According to HSE12, the point defect Pb_Bi in tetragonal Pd9CuBi2 (space group P4/mmm) (1 in 4) has an average DOS within approximately ±0.4 eV of the Fermi level of 0.392 states/eV per atom. According to MACE-MPA-0 (machine-learned potential), the point defect Sb_Te in tetragonal bismuth oxytelluride (Bi2O2Te) (space group I4/mmm) (1 in 5) has a substitution energy E_sub of 1.40 eV.